Computed values

| formula | space group | theory | formation energy [eV/atom] |
|---|---|---|---|
| ZnSeS2 | Ama2 | r2SCAN | -0.34 |
| TlTa₂Te₄ | #166 | r2SCAN+rVV10 | -0.34 |
| RaZr₄S₈ | #166 | r2SCAN | -1.95 |
| PrBiO₃ | #62 | r2SCAN | -2.32 |
| AuSb3 | Im-3m | r2SCAN+rVV10 | 0.06 |
| BaCu₂Zn | #166 | PBEsol | -0.10 |
| NaAsF6 | I4/m | r2SCAN | -2.58 |
| ThHg | #123 | r2SCAN | -0.28 |